Computed values

We ran PET-OMat-S (machine-learned potential) on cubic NbIrCo₄ [F4̄3m] and found that its average volume per atom is 12 A^3/atom.